Simulation summary

PBE+D3(BJ) gives a sheet of GeSSe (remark: doubtful) an ionisation energy of 5.95 eV.
DFT (LDA) predicts that a sheet of HfSe2 (two layers, parallel, Se over a deeper Se) has an ionisation energy of 5.53 eV.